Calculated properties

compound  space group  theory  band gap narrowing due to parallel spin alignment (HSE06) [eV]  E<sub>g</sub> (HSE06, FM) [eV]
SrLaZnRuO<sub>6</sub>  Pc  HSE06 hybrid DFT  0.24  2.37
Cs<sub>2</sub>RuO<sub>4</sub>  Pnma  HSE06 hybrid DFT  0.18  2.50